Calculated properties

Compound, Case, Theory, Molecular dipole moment [D]
gaseous RhBr(CO)4, -, ωB97X-D3(BJ), 3.92
gaseous Rh(chd)I, "chd: 1,3-cyclohexadiene", ωB97X-D3(BJ), 5.91
gaseous WH4(O), -, ωB97X-D3(BJ), 1.81
gaseous Ru((CH3)3CNH)Cl3, -, ωB97X-D3(BJ), 6.92